{"formula": "YCuTeS", "sg": "P3m1", "case": "start: r²SCAN, carriers: both", "xc": "G₀W₀@r²SCAN", "electron mass by G0W0, in the lightest direction [mₑ]": 0.54, "electron mass by G0W0, in the heaviest direction [mₑ]": 17.63, "assured density-of-states mass of the electrons by G0W0 [mₑ]": 4.12, "complexity factor of the electrons by G0W0": 16.2, "assured complexity factor of the electrons by G0W0": 13.9, "hole mass by G0W0, in the lightest direction [mₑ]": 0.25}